Simulation summary

compound  space group  system  functional  remark  electron affinity (EA) [eV]
CaCO3-IIIb  -  (010)-oriented surface, thickness t = 12.1 Å  LDA  -  2.16
Cd2RaSb2  P-3m1, No. 164  (10-11)-oriented surface, thickness t = 11.1 Å  GGA-PBEsol  -  3.27
B1 CdO  -  (001)-oriented surface, thickness t = 11.8 Å  r²SCAN  -  4.80
KGeF2Cl  P21/m, No. 11  (010)-oriented surface, thickness t = 5.9 Å  vdW-DF-C09  -  1.98
ordered Hg0.6Zn0.4Te  C2, No. 5  (100)-oriented surface, thickness t = 5.0 Å  r²SCAN+D3(BJ)  -  3.31
AgYSrSTe2  Cmcm, No. 63  (010)-oriented surface, thickness t = 14.3 Å  r²SCAN  -  2.18
HfCu2S2Se  C2/m, No. 12  (001)-oriented surface, thickness t = 13.3 Å  HSE12  -  3.35
SnMgGe2O6  R3, No. 146  sheet, 2 monolayers  r²SCAN+rVV10  doubtful  2.58